Simulation summary

crystal; space group; theory; result
B2 ScAg; Pm-3m; phonons alone in r²SCAN, at 300 K; "electron mean free path λ at 300 K (r2SCAN, with any SOC correction) 5.0 nm; phonon-limited electrical resistivity at 300 K 20.42 uOhm cm"
SrAuIn3; I4mm; the Boltzmann equation for a metal (on r²SCAN's electron-phonon coupling, with PBEsol's spin-orbit correction); "electron mean free path λ at 300 K (r2SCAN, with any SOC correction) 9.2 nm; phonon-limited electrical resistivity at 300 K 16.93 uOhm cm; line resistivity at 8 nm linewidth and 300 K (square cross-section, r2SCAN with any spin-orbit coupling correction) 31.5 uOhm cm; Drude relaxation time at 300 K (r2SCAN, with any spin-orbit correction) 9.7 fs; resistivity along the most resistive direction divided by that along the least resistive (r²SCAN, any spin-orbit correction included) 1.25; phonon-limited resistivity at 300 K along the most conductive direction (r2SCAN, with any spin-orbit correction) 15.79 uOhm cm"
InPd8Ge2; Immm, #71; phonons alone in r²SCAN, at 300 K; "electron mean free path λ at 300 K (r2SCAN, with any SOC correction) 14.0 nm; phonon-limited electrical resistivity at 300 K 11.39 uOhm cm"
TiScN2; R-3m, #166; phonons alone in r²SCAN, at 300 K; "electron mean free path λ at 300 K (r2SCAN, with any SOC correction) 6.9 nm; phonon-limited electrical resistivity at 300 K 15.00 uOhm cm"
HfRe; Pm-3m; the Boltzmann equation for a metal (on r²SCAN's electron-phonon coupling, with PBEsol's spin-orbit correction); "electron mean free path λ at 300 K (r2SCAN, with any SOC correction) 12.4 nm; phonon-limited electrical resistivity at 300 K (r2SCAN, including any spin-orbit correction) 6.41 uOhm cm; line resistivity at 8 nm linewidth and 300 K (square cross-section, r2SCAN with any spin-orbit coupling correction) 15.6 uOhm cm; τ_Drude(300 K) 13.89 fs; resistivity along the most resistive direction divided by that along the least resistive (r²SCAN, any spin-orbit correction included) 1.00; phonon-limited resistivity at 300 K along the most conductive direction (r2SCAN, with any spin-orbit correction) 6.41 uOhm cm"
C40 tantalum disilicide; -; the Boltzmann equation for a metal (on r²SCAN's electron-phonon coupling, with PBEsol's spin-orbit correction); "electron mean free path λ at 300 K (r2SCAN, with any SOC correction) 8.4 nm; phonon-limited electrical resistivity at 300 K (r2SCAN, including any spin-orbit correction) 30.65 uOhm cm; line resistivity at 8 nm linewidth and 300 K (square cross-section, r2SCAN with any spin-orbit coupling correction) 34.5 uOhm cm; Drude relaxation time at 300 K (r2SCAN, with any spin-orbit correction) 12.1 fs; ρ_max/ρ_min over crystal directions 1.75; intrinsic (phonon-limited) resistivity along the easy transport direction at 300 K 21.87 uOhm cm"
CsPtHg3; Pm-3m; the Boltzmann equation for a metal (on r²SCAN's electron-phonon coupling, with PBEsol's spin-orbit correction); "electron mean free path λ at 300 K (r2SCAN, with any SOC correction) 10.9 nm; phonon-limited electrical resistivity at 300 K 22.26 uOhm cm; line resistivity at 8 nm linewidth and 300 K (square cross-section, r2SCAN with any spin-orbit coupling correction) 35.2 uOhm cm; Drude relaxation time at 300 K (r2SCAN, with any spin-orbit correction) 9.6 fs; resistivity along the most resistive direction divided by that along the least resistive (r²SCAN, any spin-orbit correction included) 1.00; phonon-limited resistivity at 300 K along the most conductive direction (r2SCAN, with any spin-orbit correction) 22.26 uOhm cm"
AlW2B2; P4/mbm, #127; the Boltzmann equation for a metal (on r²SCAN's electron-phonon coupling, with PBEsol's spin-orbit correction); "electron mean free path λ at 300 K (r2SCAN, with any SOC correction) 8.6 nm; phonon-limited electrical resistivity at 300 K (r2SCAN, including any spin-orbit correction) 16.41 uOhm cm; line resistivity at 8 nm linewidth and 300 K (square cross-section, r2SCAN with any spin-orbit coupling correction) 19.0 uOhm cm; Drude relaxation time at 300 K (r2SCAN, with any spin-orbit correction) 14.8 fs; ρ_max/ρ_min over crystal directions 2.49; intrinsic (phonon-limited) resistivity along the easy transport direction at 300 K 9.86 uOhm cm"
Hf3CN2; Immm, #71; the Boltzmann equation for a metal (on r²SCAN's electron-phonon coupling, with PBEsol's spin-orbit correction); "electron mean free path λ at 300 K (r2SCAN, with any SOC correction) 7.8 nm; phonon-limited electrical resistivity at 300 K (r2SCAN, including any spin-orbit correction) 12.83 uOhm cm; line resistivity at 8 nm linewidth and 300 K (square cross-section, r2SCAN with any spin-orbit coupling correction) 18.3 uOhm cm; Drude relaxation time at 300 K (r2SCAN, with any spin-orbit correction) 7.5 fs; resistivity along the most resistive direction divided by that along the least resistive (r²SCAN, any spin-orbit correction included) 1.41; phonon-limited resistivity at 300 K along the most conductive direction (r2SCAN, with any spin-orbit correction) 11.33 uOhm cm"
Y6As5; C2/m, #12; phonons alone in r²SCAN, at 300 K; "electron mean free path λ at 300 K (r2SCAN, with any SOC correction) 15.6 nm; phonon-limited electrical resistivity at 300 K 27.47 uOhm cm"
Pb3MgCa4; I4/mcm, #140; the Boltzmann equation for a metal (on r²SCAN's electron-phonon coupling, with PBEsol's spin-orbit correction); "electron mean free path λ at 300 K (r2SCAN, with any SOC correction) 4.3 nm; phonon-limited electrical resistivity at 300 K (r2SCAN, including any spin-orbit correction) 125.64 uOhm cm; line resistivity at 8 nm linewidth and 300 K (square cross-section, r2SCAN with any spin-orbit coupling correction) 80.6 uOhm cm; Drude relaxation time at 300 K (r2SCAN, with any spin-orbit correction) 10.7 fs; resistivity along the most resistive direction divided by that along the least resistive (r²SCAN, any spin-orbit correction included) 2.79; phonon-limited resistivity at 300 K along the most conductive direction (r2SCAN, with any spin-orbit correction) 71.86 uOhm cm"
ZnSc2Ge2; P4/mbm, #127; phonons alone in r²SCAN, at 300 K; "electron mean free path λ at 300 K (r2SCAN, with any SOC correction) 7.5 nm; phonon-limited electrical resistivity at 300 K (r2SCAN, including any spin-orbit correction) 38.37 uOhm cm"
ScIn2Te4; R-3m; the Boltzmann equation for a metal (on r²SCAN's electron-phonon coupling, with PBEsol's spin-orbit correction); "electron mean free path λ at 300 K (r2SCAN, with any SOC correction) 2.1 nm; phonon-limited electrical resistivity at 300 K (r2SCAN, including any spin-orbit correction) 191.11 uOhm cm; line resistivity at 8 nm linewidth and 300 K (square cross-section, r2SCAN with any spin-orbit coupling correction) 192.6 uOhm cm; Drude relaxation time at 300 K (r2SCAN, with any spin-orbit correction) 4.9 fs; resistivity along the most resistive direction divided by that along the least resistive (r²SCAN, any spin-orbit correction included) 1.39; phonon-limited resistivity at 300 K along the most conductive direction (r2SCAN, with any spin-orbit correction) 155.23 uOhm cm"
cuprostibite (dicopper antimonide); -; the Boltzmann equation for a metal (on r²SCAN's electron-phonon coupling, with PBEsol's spin-orbit correction); "electron mean free path λ at 300 K (r2SCAN, with any SOC correction) 12.5 nm; phonon-limited electrical resistivity at 300 K (r2SCAN, including any spin-orbit correction) 9.95 uOhm cm; line resistivity at 8 nm linewidth and 300 K (square cross-section, r2SCAN with any spin-orbit coupling correction) 22.4 uOhm cm; Drude relaxation time at 300 K (r2SCAN, with any spin-orbit correction) 12.1 fs; ρ_max/ρ_min over crystal directions 1.33; intrinsic (phonon-limited) resistivity along the easy transport direction at 300 K 9.14 uOhm cm"
fluorite-type nickel disilicide; -; phonons alone in r²SCAN, at 300 K; "electron mean free path λ at 300 K (r2SCAN, with any SOC correction) 14.0 nm; phonon-limited electrical resistivity at 300 K (r2SCAN, including any spin-orbit correction) 11.69 uOhm cm"
moncheite (platinum ditelluride); -; the Boltzmann equation for a metal (on r²SCAN's electron-phonon coupling, with PBEsol's spin-orbit correction); "electron mean free path λ at 300 K (r2SCAN, with any SOC correction) 7.2 nm; phonon-limited electrical resistivity at 300 K (r2SCAN, including any spin-orbit correction) 37.81 uOhm cm; line resistivity at 8 nm linewidth and 300 K (square cross-section, r2SCAN with any spin-orbit coupling correction) 64.3 uOhm cm; Drude relaxation time at 300 K (r2SCAN, with any spin-orbit correction) 11.2 fs; ρ_max/ρ_min over crystal directions 1.01; intrinsic (phonon-limited) resistivity along the easy transport direction at 300 K 37.47 uOhm cm"
Er2CuS; Cmcm; phonons alone in r²SCAN, at 300 K; "electron mean free path λ at 300 K (r2SCAN, with any SOC correction) 6.2 nm; phonon-limited electrical resistivity at 300 K 33.98 uOhm cm"
Ga2Mg; Pbam, #55; phonons alone in r²SCAN, at 300 K; "electron mean free path λ at 300 K (r2SCAN, with any SOC correction) 7.6 nm; phonon-limited electrical resistivity at 300 K (r2SCAN, including any spin-orbit correction) 25.22 uOhm cm"
Sc2N; R-3m, #166; phonons alone in r²SCAN, at 300 K; "electron mean free path λ at 300 K (r2SCAN, with any SOC correction) 4.5 nm; phonon-limited electrical resistivity at 300 K 32.04 uOhm cm"
InY3N2; P63/mmc, #194; phonons alone in r²SCAN, at 300 K; "electron mean free path λ at 300 K (r2SCAN, with any SOC correction) 6.3 nm; phonon-limited electrical resistivity at 300 K (r2SCAN, including any spin-orbit correction) 34.90 uOhm cm"
AlB2-type YB2; P6/mmm; phonons alone in r²SCAN, at 300 K; "electron mean free path λ at 300 K (r2SCAN, with any SOC correction) 9.7 nm; phonon-limited electrical resistivity at 300 K (r2SCAN, including any spin-orbit correction) 14.57 uOhm cm"
Zr4BN3; Pm-3m, #221; phonons alone in r²SCAN, at 300 K; "electron mean free path λ at 300 K (r2SCAN, with any SOC correction) 6.2 nm; phonon-limited electrical resistivity at 300 K (r2SCAN, including any spin-orbit correction) 23.18 uOhm cm"
Mn5Si3-type Y5Si3; -; phonons alone in r²SCAN, at 300 K; "electron mean free path λ at 300 K (r2SCAN, with any SOC correction) 3.6 nm; phonon-limited electrical resistivity at 300 K (r2SCAN, including any spin-orbit correction) 133.95 uOhm cm"
In4As3Te; I-42m, #121; the Boltzmann equation for a metal (on r²SCAN's electron-phonon coupling, with PBEsol's spin-orbit correction); "electron mean free path λ at 300 K (r2SCAN, with any SOC correction) 7.4 nm; phonon-limited electrical resistivity at 300 K (r2SCAN, including any spin-orbit correction) 41.94 uOhm cm; line resistivity at 8 nm linewidth and 300 K (square cross-section, r2SCAN with any spin-orbit coupling correction) 72.2 uOhm cm; Drude relaxation time at 300 K (r2SCAN, with any spin-orbit correction) 9.5 fs; ρ_max/ρ_min over crystal directions 1.27; intrinsic (phonon-limited) resistivity along the easy transport direction at 300 K 38.99 uOhm cm"
La2GeAs; Cmcm; phonons alone in r²SCAN, at 300 K; "electron mean free path λ at 300 K (r2SCAN, with any SOC correction) 4.9 nm; phonon-limited electrical resistivity at 300 K (r2SCAN, including any spin-orbit correction) 88.75 uOhm cm"
Pr4SiSe3; I4/mmm, #139; phonons alone in r²SCAN, at 300 K; "electron mean free path λ at 300 K (r2SCAN, with any SOC correction) 8.2 nm; phonon-limited electrical resistivity at 300 K 26.93 uOhm cm"
CaPtGe; Pnma; the Boltzmann equation for a metal (on r²SCAN's electron-phonon coupling, with PBEsol's spin-orbit correction); "electron mean free path λ at 300 K (r2SCAN, with any SOC correction) 6.1 nm; phonon-limited electrical resistivity at 300 K 34.75 uOhm cm; line resistivity at 8 nm linewidth and 300 K (square cross-section, r2SCAN with any spin-orbit coupling correction) 35.9 uOhm cm; Drude relaxation time at 300 K (r2SCAN, with any spin-orbit correction) 9.8 fs; resistivity along the most resistive direction divided by that along the least resistive (r²SCAN, any spin-orbit correction included) 2.08; phonon-limited resistivity at 300 K along the most conductive direction (r2SCAN, with any spin-orbit correction) 24.22 uOhm cm"
RuMg2Er2; I4/mmm, #139; phonons alone in r²SCAN, at 300 K; "electron mean free path λ at 300 K (r2SCAN, with any SOC correction) 14.5 nm; phonon-limited electrical resistivity at 300 K (r2SCAN, including any spin-orbit correction) 11.46 uOhm cm"
HfTe; P4/nmm, #129; the Boltzmann equation for a metal (on r²SCAN's electron-phonon coupling, with PBEsol's spin-orbit correction); "electron mean free path λ at 300 K (r2SCAN, with any SOC correction) 4.4 nm; phonon-limited electrical resistivity at 300 K (r2SCAN, including any spin-orbit correction) 117.06 uOhm cm; line resistivity at 8 nm linewidth and 300 K (square cross-section, r2SCAN with any spin-orbit coupling correction) 132.8 uOhm cm; Drude relaxation time at 300 K (r2SCAN, with any spin-orbit correction) 10.4 fs; ρ_max/ρ_min over crystal directions 1.55; intrinsic (phonon-limited) resistivity along the easy transport direction at 300 K 103.23 uOhm cm"
GaTi4N2; Cmcm, #63; phonons alone in r²SCAN, at 300 K; "electron mean free path λ at 300 K (r2SCAN, with any SOC correction) 5.4 nm; phonon-limited electrical resistivity at 300 K (r2SCAN, including any spin-orbit correction) 35.72 uOhm cm"
PdRh; R-3m, #166; phonons alone in r²SCAN, at 300 K; "electron mean free path λ at 300 K (r2SCAN, with any SOC correction) 5.1 nm; phonon-limited electrical resistivity at 300 K (r2SCAN, including any spin-orbit correction) 11.64 uOhm cm"
Ga4La3Ge4; P2/m, #10; phonons alone in r²SCAN, at 300 K; "electron mean free path λ at 300 K (r2SCAN, with any SOC correction) 13.7 nm; phonon-limited electrical resistivity at 300 K 40.40 uOhm cm"